DFT results

| Crystal | Symmetry | Method | Result |
|---|---|---|---|
| In2Cu | Fm-3m | r2SCAN | mean Bader charge (Cu) -0.47 e; mean Bader charge (In) 0.24 e |
| Zn5Pd3La2 | Ibam | r2SCAN | mean Bader charge (La) 1.59 e; mean Bader charge (Pd) -0.98 e; mean Bader charge (Zn) -0.04 e |
| Cu3Mn3Se8 | R-3m | r2SCAN | mean Bader charge (Cu) 0.52 e; mean Bader charge (Mn) 1.17 e; mean Bader charge (Se) -0.63 e |
| Ga2Cu3Pd4 | P-3m1 | r2SCAN | mean Bader charge (Pd) -0.42 e; mean Bader charge (Cu) 0.15 e; mean Bader charge (Ga) 0.61 e |
| La6P5Te | C2/m | r2SCAN+rVV10 | mean Bader charge (La) 1.68 e; mean Bader charge (P) -1.76 e; mean Bader charge (Te) -1.28 e |
| In5Ni2Ti4 | P2/m | r2SCAN | mean Bader charge (Ti) 1.20 e; mean Bader charge (Ni) -1.23 e; mean Bader charge (In) -0.47 e |
| Al3Sc2La | P4/mmm | r2SCAN | mean Bader charge (La) 1.00 e; mean Bader charge (Sc) 1.31 e; mean Bader charge (Al) -1.20 e |
| Ga4Ir3RhLa2 | P-4m2 | r2SCAN | mean Bader charge (La) 1.66 e; mean Bader charge (Rh) -0.73 e; mean Bader charge (Ir) -1.39 e; mean Bader charge (Ga) 0.39 e |